Simulation summary

DFT (LDA) gives CaLaPdCu (#216) a density of states within about 0.2 eV of the Fermi level of 0.638 states/eV per atom, a mean Fermi velocity of 4.962 10⁵ m/s, a shear modulus (Hill average) of 25.60 GPa, a Young's modulus (Hill average) of 68.53 GPa, an elastic constant C11 of 103.0 GPa and an elastic constant C12 of 54.64 GPa.

vdW-DF2 gives CaCu (R-3m) a density of states within about 0.2 eV of the Fermi level of 0.549 states/eV per atom.

rev-vdW-DF2 gives copper indium telluride (#160) a density of states within about 0.2 eV of the Fermi level of 0.149 states/eV per atom.

DFT-HSE06 predicts that InSn2 (#58) (lattice parameters set to AuSn2 values) (remark: doubtful) has a density of states within about 0.2 eV of the Fermi level of 0.541 states/eV per atom.

HSE12 gives Cs2HgF5 (#123) a density of states within about 0.2 eV of the Fermi level of 0.562 states/eV per atom, a shear modulus (Hill average) of 7.00 GPa, a Young's modulus (Hill average) of 18.31 GPa, an elastic constant C11 of 23.57 GPa, an elastic constant C12 of 6.04 GPa and an elastic constant C13 of 10.02 GPa.

LDA (VWN) gives Ta7W (#65) a density of states within about 0.2 eV of the Fermi level of 1.198 states/eV per atom.

DFT-HSE06 predicts that ScAlSi (#139) (lattice parameters set to ScAlGe values) has a density of states within about 0.2 eV of the Fermi level of 0.343 states/eV per atom.

r2SCAN+SOC gives Au4CuIn (#12) a density of states within about 0.2 eV of the Fermi level of 0.297 states/eV per atom.

DFT (LDA) gives AgNi7 (#123) (lattice parameters set to AgCu7 values) a density of states within about 0.2 eV of the Fermi level of 1.741 states/eV per atom, a spin polarisation near the Fermi level of -75.95 % and a largest spin moment on one atom of 0.617 μB.

r2SCAN+D4 predicts that La2Ag2O5 (#12) (under biaxial strain of -4.5% in the (100) plane) has a density of states within about 0.2 eV of the Fermi level of 0.286 states/eV per atom, an energy relative to the unstrained cell of 44.98 meV/atom and a mean in-plane stress, positive in tension of -11.04 GPa.

r2SCAN+rVV10 predicts that TiCu2Ge (#123) has a density of states within about 0.2 eV of the Fermi level of 0.564 states/eV per atom and a mean Fermi velocity of 3.710 10⁵ m/s.

rev-vdW-DF2 predicts that Rh3AsP (#24) (under biaxial strain of +2.4% in the (100) plane) has a density of states within about 0.2 eV of the Fermi level of 0.520 states/eV per atom.

GAM gives Y2PtTe (R-3m) a density of states within about 0.2 eV of the Fermi level of 0.570 states/eV per atom, a mean Fermi velocity of 3.500 10⁵ m/s, a Drude plasma energy (mean over directions) of 2.857 eV, a Drude plasma energy (in the basal plane) of 2.577 eV, a Drude plasma energy (along c) of 3.348 eV and a resistivity times mean free path, ρλ (mean over directions) of 25.63 10⁻¹⁶ Ω m².

DFT (LDA) predicts that MAX-phase Mo2GaC (uniaxially strained by +2% along [1-100], zero transverse strain) has a density of states within about 0.2 eV of the Fermi level of 0.597 states/eV per atom.

DFT-r2SCAN predicts that PtCu3 (#65) has a density of states within about 0.2 eV of the Fermi level of 0.309 states/eV per atom, a mean Fermi velocity of 7.488 10⁵ m/s, a shear modulus (Hill average) of 64.07 GPa, a Young's modulus (Hill average) of 172.6 GPa, a Poisson's ratio (Hill average) of 0.347 and a longitudinal speed of sound in a polycrystal of 4.643 km/s.

DFT (LDA) gives VRhSb (F-43m) a density of states within about 0.2 eV of the Fermi level of 0.905 states/eV per atom, a mean Fermi velocity of 1.560 10⁵ m/s, a spin polarisation near the Fermi level of 97.84 % and a largest spin moment on one atom of 0.971 μB.

PBEsol+SOC gives ScNi2Al (#194) a density of states within about 0.2 eV of the Fermi level of 0.777 states/eV per atom.

v2-sregTM gives WTiN (#12) (lattice parameters set to WMoN values) a density of states within about 0.2 eV of the Fermi level of 0.672 states/eV per atom.

DFT-PBEsol gives HfRuTiSi2 (#119) (lattice parameters set to HfRuNiSi2 values) a density of states within about 0.2 eV of the Fermi level of 0.514 states/eV per atom.

vdW-DF-cx gives Mn2Fe2PdPt (#10) (lattice parameters set to Mn2Fe2PdNi values) a density of states within about 0.2 eV of the Fermi level of 1.037 states/eV per atom, a spin polarisation near the Fermi level of 0.43 % and a largest spin moment on one atom of 3.133 μB.

DFT (LDA) predicts that NbFeCoSi (#216) has a density of states within about 0.2 eV of the Fermi level of 0.390 states/eV per atom, a mean Fermi velocity of 2.417 10⁵ m/s, a spin polarisation near the Fermi level of 70.88 % and a largest spin moment on one atom of 1.027 μB.

MS2 predicts that SrAuCuSi2 (#119) (uniaxial strain ∥ [001]: -1.6%) has a density of states within about 0.2 eV of the Fermi level of 0.310 states/eV per atom.

vdW-DF3-opt2 gives Mo3Rh2Ni (P-6m2) a density of states within about 0.2 eV of the Fermi level of 0.954 states/eV per atom.

DFT-PBEsol predicts that marcasite-type ruthenium dinitride has a density of states within about 0.2 eV of the Fermi level of 0.402 states/eV per atom.

DFT-PBEsol predicts that BaAu3Ga (#107) has a density of states within about 0.2 eV of the Fermi level of 0.464 states/eV per atom, a shear modulus (Hill average) of 9.44 GPa, a Young's modulus (Hill average) of 27.22 GPa, an elastic constant C11 of 110.8 GPa, an elastic constant C12 of 42.78 GPa and an elastic constant C13 of 77.30 GPa.

OFR2 gives tantalum trialuminide (#123) (remark: doubtful) a density of states within about 0.2 eV of the Fermi level of 0.378 states/eV per atom.

DFT-r2SCAN predicts that Rb2NaZnF6 (Fm-3m) (on the lattice of K2NaZnF6) (remark: doubtful: the average over energy may be far from the value at the Fermi level itself, and can even change the other way) has a density of states within about 0.2 eV of the Fermi level of 0.842 states/eV per atom.

DFT (LDA) gives AgSn2 (#140) a density of states within about 0.2 eV of the Fermi level of 0.395 states/eV per atom.

DFT-PBEsol gives ZrMo3Ge2 (#107) (lattice parameters set to ZrTi3Ge2 values) a density of states within about 0.2 eV of the Fermi level of 0.929 states/eV per atom, a Drude plasma energy (mean over directions) of 4.364 eV, a Drude plasma energy (in the basal plane) of 4.486 eV, a Drude plasma energy (along c) of 4.108 eV, a resistivity times mean free path, ρλ (mean over directions) of 10.24 10⁻¹⁶ Ω m² and a resistivity times mean free path, ρλ (in the basal plane) of 9.551 10⁻¹⁶ Ω m².

mBEEF predicts that h-TiAl2 (sheared by +4.5% between the [100] and [001] axes) has a density of states within about 0.2 eV of the Fermi level of 0.399 states/eV per atom, an energy relative to the unstrained cell of 9.085 meV/atom and a shear stress of 4.211 GPa.

DFT-HSE06 predicts that Hf2PdGa (#225) has a density of states within about 0.2 eV of the Fermi level of 1.025 states/eV per atom.

DFT-r2SCAN gives dicobalt carbide (#58) a density of states within about 0.2 eV of the Fermi level of 0.879 states/eV per atom.